DFT results

[PBEsol] hexagonal LaSc3 in P-6m2: formation energy = 0.1 eV/atom
[HSE06+D3(BJ)] HfZrTiSe6 in P3m1: formation energy = -1.4 eV/atom
[PBEsol] tetragonal Pd8B3C in P422: formation energy = 0.1 eV/atom
[PBEsol] orthorhombic GaAl2BAs4 in Pmm2: formation energy = -0.2 eV/atom
[HSE06] tetragonal In3B2As5 in I-4m2 (remark: doubtful: it includes the strain energy of another functional's geometry): formation energy = 0.0 eV/atom
[PET-OMat-S (machine-learned potential)] KRb2YI6 in R-3: formation energy = -1.6 eV/atom
[HSE06] CsRbS2 in Imm2: formation energy = -1.0 eV/atom
[HSE06] NiCuAl2 in Fm-3m: formation energy = -0.5 eV/atom
[PBEsol] trigonal Hf2TiPt9 in P-3m1: formation energy = -1.0 eV/atom
[MACE-MPA-0 (machine-learned potential)] MgGeZn2O4 in Pmm2: formation energy = -1.7 eV/atom
[HSE06] hexagonal V2CPb in P63/mmc: formation energy = -0.3 eV/atom
[PBEsol] CuSc3N2S2 in P-4m2: formation energy = -1.4 eV/atom